First-principles data

- a-In–Ga–Zn–O with cation ratio In:Ga:Zn = 3:1:2, O atom (bonded to 2 In and 1 Ga; 3.16 Å from the defect) at an O vacancy (charge 0; the missing O was bonded to 3 In and 1 Zn; nearest metals Zn at 1.6 Å, In at 1.9 Å, In at 2.5 Å, In at 2.9 Å and In at 3.1 Å): r²SCAN (remark: such values missed their lab check; a learned potential made the glass; it may ionize in a larger cell) NQCC C_Q for ¹⁷O 4.20 MHz, electric field gradient asymmetry parameter 0.04
- wurtzite AlN with Y on 33.3% of the cation sites, (0001) film at -1% biaxial strain, one quasi-random Al32Y16N48 cell: r2SCAN+rVV10 (remark: not checked against measurements) unit-cell dimension a 3.312 Å, c lattice parameter 5.224 Å
- dissociation of gaseous ZrF4(C2H4) into ZrF4 and C2H4: PBE0-D3(BJ)//ωB97X-D3(BJ) (remark: not checked against measurements) bond dissociation energy D_0 0.30 eV
- vitreous As2Se3, reaction As-As + H2O → As-OH + H-As of one molecule with one As-As bond, at one 2.57 Å bond picked for a low transition state and for a low product, with the attacked As bonded to 2 Se and 1 As, and the leaving As to 2 Se and 1 As at angles of 97° and 98° to the bond, in the product: r2SCAN+rVV10 (remark: a learned potential made the glass) net charge on the attacked As by Bader partitioning 0.94 e, Bader charge of the leaving arsenic 0.59 e, Bader charge q of the O from the incoming molecule -1.21 e, QTAIM charge of the transferred H atom -0.22 e